1. AgCuPS4 [I-4]: r²SCAN min. optical phonon freq. at Γ (imag. as negative) 48.92 1/cm